DFT results

α-lithium gallate [#166], (112̄0) slab, 4.4 Å film by HSE06@PBE → calculated bandgap energy 3.65 eV; vs experiment: bulk LiGaO2 (orthorhombic, Pna21): band gap = 5.6 eV
Na2NiGaF7 [Imma] by PET-OMat-S+D3(BJ) (machine-learned potential) (remark: not the ground state) → average volume per atom 12.6 Å³ per atom
TiMoAl₄ [#10], (100) slab, 12.2 Å film by DFT-PBE → average nearest-neighbour interatomic distance 2.671 Å, distance between the top and bottom atomic planes of the slab 10.48 Å, closest atom–atom distance 2.616 Å
Ge₄Si₃C [#156] by DFT-PBE (remark: doubtful) → DOS within ~0.2 eV of EF 0.067 states/eV per atom
AuAlS3 [Cc], (010) surface, 22.5 Å film by HSE06@PBE (remark: doubtful: the step to a band edge, which was taken from another method's bands, may not hold here) → ionization energy 6.62 eV
WMoTe4 [Pmma] by rev-vdW-DF2 → average volume per atom 25.4 Å³ per atom
W₂MoS₄Se₂ [#8] by PET-OMat-S+D3(BJ) (machine-learned potential) → enthalpy of formation -0.84 eV/atom
LaMnCoGe [#160] by DFT (r2SCAN) → DOS within ~0.4 eV of EF 0.587 states/eV per atom, spin polarization ratio near the Fermi energy 11.89 %, largest local spin magnetic moment μ_spin 2.860 μ_B
NaTh3 [Pm-3m], (111) surface, 8.6 Å film by DFT (r2SCAN) → calculated bandgap energy 0.00 eV
wurtzite silicon carbide, (101̄0) slab, 10.7 Å film, hydrogen-capped by DFT-PBE → electron affinity χ 2.19 eV
Sc3AlN4 [R-3m], Ge substituting for Al, 1 in 4 by DFT (r2SCAN) → lattice parameter along the a axis 3.112 Å, unit-cell edge length c 30.53 Å, doped-site bond distance d_avg, averaged over the 6 nearest neighbours 2.106 Å, relative variation of the volume per atom 0.117 %
Sb4SeS3Te2 [Pm] by HSE06@PBE → calculated bandgap energy 0.55 eV
BaGaBO₃H₂ [#176], Ge_{B}, 25% Ge by DFT-PBEsol → total spin magnetic moment of the cell 1 μ_B, largest local spin magnetic moment μ_spin 0.207 μ_B
ordered W₀.₅Mo₀.₅Si₂ [#123], (110) slab, 6.8 Å film by DFT-PBE (remark: doubtful: it includes the strain energy of another functional's geometry) → surface formation energy 2.22 J/m^2
Ge₃N₄ (germanium nitride) [#220], C_{N}, 1 in 16 by DFT (r2SCAN) → total spin magnetic moment of the cell 1 μ_B, largest local spin magnetic moment μ_spin 0.463 μ_B
SnGeSi₄ [#8], (010) slab, 8.0 Å film, hydrogen-capped by WC (remark: doubtful: it includes the strain energy of another functional's geometry) → surface formation energy with respect to the bulk and H₂ molecules 0.139 J/m^2
Hf3SeS5, sheet by HSE06@PBE → electron affinity χ 5.41 eV
MgGeN₂ (magnesium germanium nitride) [#156], (112̄0) slab, 8.0 Å film by DFT-PBE → electron affinity χ 4.23 eV
alpha-tin [#227], (110) slab, 9.4 Å film, hydrogen-capped by DFT-PBE → ionization energy 4.59 eV
Sb₂Se₂Te [#160] by hybrid DFT (HSE06) (remark: doubtful: the step to a band edge, which was taken from another method's bands, may not hold here) → calculated direct gap Eg,dir 0.255 eV
PdTe₂ (palladium ditelluride), (101̄0)-cut slab, about 11 Å thick, with S for the outermost Te by DFT-PBEsol → DOS within ~0.2 eV of EF 0.417 states/eV per atom
In2GaAs3 [I-4m2] by HSE03 → calculated bandgap energy 0.44 eV
FePt₂Ag [#12] by DFT-PBE → average volume per atom 15.4 Å³ per atom
SnSSe [#74], Sn_{Se}[0], 24-atom cell by DFT (r2SCAN) → mean radial displacement of the defect's first coordination shell (positive outward) 0.004 Å, largest displacement magnitude among host-lattice atoms 0.525 Å